Q: What does r2SCAN+rVV10 give for a-Ge15Te45Se40 (remark: a learned potential made the glass)?
A: The site-averaged Ge Born charge is 2.56 e, the site-averaged Se Born charge is -1.42 e and the site-averaged Te Born charge is 0.41 e.

Q: What does r2SCAN+rVV10 give for a-Hf0.54Si0.39Al0.07O0.786N0.786 (remark: a learned potential made the glass)?
A: The site-averaged Al Born charge is 3.02 e, the site-averaged Hf Born charge is 4.73 e, the site-averaged N Born charge is -2.82 e, the site-averaged O Born charge is -2.39 e and the site-averaged Si Born charge is 3.39 e.

Q: What does r2SCAN+rVV10 give for amorphous 37.9Al2O3–62.1HfO2 (mol%) (remark: a learned potential made the glass)?
A: The site-averaged Al Born charge is 2.94 e, the site-averaged Hf Born charge is 4.71 e and the site-averaged O Born charge is -2.16 e.

Task: estimate the r2SCAN+rVV10 result for amorphous 40.7SnO2–19.8Ga2O3–39.5ZnO (mol%) (remark: a learned potential made the glass).
Answer: site-averaged Ga Born charge 3.00 e, site-averaged O Born charge -2.04 e, site-averaged Sn Born charge 3.98 e and site-averaged Zn Born charge 2.19 e

Q: What does r2SCAN+rVV10 give for a-La0.88Si0.12O1.174N0.258 (remark: a learned potential made the glass)?
A: The site-averaged La Born charge is 4.00 e, the site-averaged N Born charge is -3.18 e, the site-averaged O Born charge is -2.62 e and the site-averaged Si Born charge is 3.08 e.

Q: What does r2SCAN+rVV10 give for a-Hf0.77Si0.23O1.333N0.444 (remark: a learned potential made the glass)?
A: The site-averaged Hf Born charge is 4.82 e, the site-averaged N Born charge is -2.85 e, the site-averaged O Born charge is -2.43 e and the site-averaged Si Born charge is 3.45 e.

Task: estimate the r2SCAN+rVV10 result for amorphous 65.3In2O3–21.5WO3–13.2SiO2 (mol%) (remark: a learned potential made the glass).
Answer: site-averaged In Born charge 3.33 e, site-averaged O Born charge -2.08 e, site-averaged Si Born charge 3.26 e and site-averaged W Born charge 5.48 e

Task: estimate the r2SCAN+rVV10 result for amorphous In47Zn30Zr23 oxide (remark: a learned potential made the glass).
Answer: site-averaged In Born charge 3.29 e, site-averaged O Born charge -2.27 e, site-averaged Zn Born charge 2.16 e and site-averaged Zr Born charge 4.94 e